formula, case, theory, remark, electron energy at the peak of the ionisation cross section [eV]
gaseous CH3CF=CH2, name: 2-fluoropropene, binary-encounter-Bethe (BEB) theory on Hartree-Fock orbitals with an ωB97M-V threshold, not checked against measurements, 86